Computed values

We ran r2SCAN+rVV10 on a freestanding (010)-oriented monoclinic ZrO₂ (P21/c) thin film with a thickness of 6 cation layers (after replacement of 1 O with 1 NH per 27 Å² on each of the two surfaces) (remark: not checked against measurements) and found that its magnitude of the in-plane cation off-centering relative to the anions at the slab center is 0.043 Å and its size of the out-of-plane polar shift between the cation and anion sublattices in the middle of the film is 0.000 Å.